Simulation summary

formula & case & method & remark & binding energy before reaction (negative if bound) [eV] & E$_{rxn}$ (separated products vs. separated reactants) [eV] & energy of reaction from isolated reactants to adsorbed products, before any product desorbs [eV] & desorption energy of the volatile product [eV] \\
\hline
OH-terminated α-cristobalite SiO$_2$(101), 4.9 single SiOH/nm² & reaction O-SbBr2* + H2O → O-SbBr(OH)* + HBr (co-reactant's ligand exchange; following O-H* + SbBr3 → O-SbBr2* + HBr; the grafted Sb is bonded to one O of the surface), surface cell area 1.63 nm² & HSE06-D3(BJ)//r2SCAN+rVV10 & not checked against measurements & -0.70 & 0.62 & 0.25 & 0.38 \\